DFT results

Task: estimate the DFT-PBEsol result for a CsRbAuCl(112̄0) slab (space group R3m) (12.0 Å film).
Answer: electron affinity 1.93 eV

Q: What does optB88-vdW give for an InCrO₃(100) slab (space group Pnma) (10.7 Å film) (remark: not the ground state)?
A: The electron affinity is 4.76 eV.

Task: estimate the r²SCAN+rVV10 result for a SrFeO₂Cl(110) slab (space group C2/m) (10.8 Å film) (remark: not the ground state).
Answer: electron affinity 3.68 eV

Task: estimate the DFT-HSE06 result for a Rb₂KCoH₆(110) slab (space group Fm3̄m) (5.9 Å film).
Answer: electron affinity 1.18 eV

Q: What does DFT-PBEsol give for a CsK₂At₃(101̄0) slab (space group P3̄m1) (4.5 Å film)?
A: The electron affinity is 2.40 eV.

Task: estimate the DFT-HSE06 result for the (010) surface of Cd2HgTe3 (space group Cc) (6.9 Å film).
Answer: electron affinity 3.71 eV

Task: estimate the r²SCAN+D3(BJ) result for a nanosheet of 6H-lead(II) iodide (3 layers).
Answer: electron affinity 3.76 eV

Q: What does DFT-r2SCAN give for a nanosheet of Y₂CI₂?
A: The electron affinity is 4.48 eV.

Task: estimate the DFT-r2SCAN result for a Li₄UO₅(110) slab (space group I4/m) (4.7 Å film).
Answer: electron affinity 3.12 eV

Q: What does DFT-r2SCAN give for V substituting for Sn in a sheet of TiSn2S6 (25% V)?
A: The electron affinity is 6.21 eV.

Task: estimate the vdW-DF3-opt2 result for S replacing Te (next to 3 Sb) in a sheet of ScSbSe₂Te (1 in 6) (remark: doubtful).
Answer: electron affinity 4.26 eV

Q: What does DFT-PBEsol give for a Sr₂SbBr(112̄0) slab (space group R3̄m) (11.9 Å film)?
A: The electron affinity is 3.04 eV.

Q: What does DFT-PBEsol give for an ordered Rb₀.₅K₂.₅P(112̄0) slab (space group P3m1) (11.3 Å film)?
A: The electron affinity is 2.21 eV.

Task: estimate the HISS+SOC result for a thin film exposing the (010) face of Rb₂AgNbS₄ (about 14 Å thick, with O for the outermost S).
Answer: electron affinity 1.93 eV

Q: What does DFT-PBEsol give for the (100) surface of In4AlSb5 (space group I-4m2) (9.1 Å film)?
A: The electron affinity is 3.92 eV.

Task: estimate the DFT-r2SCAN result for a HgZn₃STe₃(112̄0) slab (space group P3m1) (6.4 Å film).
Answer: electron affinity 3.60 eV

Task: estimate the DFT (LDA) result for the (001) surface of GaNbO4 (space group P2/c) (12.4 Å film).
Answer: electron affinity 4.51 eV

Q: What does DFT-r2SCAN give for the (100) surface of BaAgVTe3 (space group P21/m) (7.8 Å film)?
A: The electron affinity is 4.55 eV.

Task: estimate the HISS result for a thin film exposing the (100) face of Ba₂SrS₃ (about 11 Å thick ({110} on the underlying cubic axes), with Ca for the outermost Ba).
Answer: electron affinity 2.21 eV

Task: estimate the DFT-HSE06 result for the (11-20) surface of Ga3Al2P3Sb2 (space group R3m) (8.1 Å film).
Answer: electron affinity 3.90 eV

Q: What does DFT-r2SCAN give for Ni substituting for Li in a sheet of LiH2N (8.33% Ni) (remark: doubtful)?
A: The electron affinity is 2.83 eV.

Task: estimate the DFT-r2SCAN result for a RhPSe(001) slab (space group P2₁3) (11.6 Å film).
Answer: electron affinity 4.91 eV

Q: What does N12-SX give for an ordered Mg₀.₂Cd₀.₈S(100) slab (space group I4̄m2) (6.2 Å film)?
A: The electron affinity is 3.39 eV.

Task: estimate the mTASK result for a Mg₃SeTe₂(010) slab (space group Cc) (20.0 Å film).
Answer: electron affinity 1.59 eV